First-principles data

- low-density amorphous structure of InGaZnO₄ at 4.75 grams per cubic centimetre, Zn atom (bonded to 4 O; 3.13 Å from the defect) at an O vacancy (charge +2; the missing O was bonded to 2 In and 1 Ga; nearest metals Ga at 1.7 Å, In at 2.5 Å, In at 2.7 Å, Zn at 3.1 Å and In at 3.4 Å): DFT (r2SCAN) (remark: not checked against measurements; a learned potential made the glass; without the cell's charged background, about 0.2 eV higher per unit of positive charge; with the core hole its sign may differ) initial-state chemical shift of the Zn 1s binding energy from its mean in the defect-free film -0.09 eV, change in the atom's initial-state Zn 1s binding energy on introducing the defect 0.47 eV
- B diffusion into the stepped Mo(321) surface, boron at 1.8 atoms per nm², moving from its lowest energy minimum at depths up to 2.15 Å to its lowest at depths of 2.15 to 4.3 Å: rev-vdW-DF2 + harmonic transition-state theory (remark: not checked against measurements) log10 of the rate coefficient in 1/s at 200 °C -7.3, log10 of the rate coefficient in 1/s at 300 °C -3.7, log10 of the rate coefficient in 1/s at 400 °C -1.2